DFT results

| Crystal | Symmetry | Functional | Result |
|---|---|---|---|
| InWO4F | C2/m | r²SCAN | conduction-band effective mass along b 1.7 m0; electron effective mass at 15° from c* 2.4 m0; effective electron mass at 15° to the a direction 18 m0 |
| ordered Sr0.5Ca0.5Te | P6_3/mmc | r2SCAN+rVV10 | m_e* (∥ ab) 0.50 m0; conduction-band effective mass along c 0.36 m0 |